With HSE06 with spin-orbit coupling, we obtain for PaPS (P2<sub>1</sub>/c) an excess of the least direct gap over the band gap by HSE06 with spin-orbit coupling of 0.08 eV and a narrowing of HSE06's band gap by spin-orbit coupling of 0.01 eV. Calculations on KP<sub>8</sub> (P1) with HSE06 with spin-orbit coupling yield an excess of the least direct gap over the band gap by HSE06 with spin-orbit coupling of 0.03 eV and a narrowing of HSE06's band gap by spin-orbit coupling of 0.00 eV. Calculations on wurtz-stannite Cu<sub>2</sub>CdSiSe<sub>4</sub> with HSE06 with spin-orbit coupling yield an excess of the least direct gap over the band gap by HSE06 with spin-orbit coupling of 0.00 eV and a narrowing of HSE06's band gap by spin-orbit coupling of 0.05 eV. With HSE06 with spin-orbit coupling, we obtain for MoTe<sub>4</sub>I (P-1) an excess of the least direct gap over the band gap by HSE06 with spin-orbit coupling of 0.19 eV and a narrowing of HSE06's band gap by spin-orbit coupling of 0.05 eV.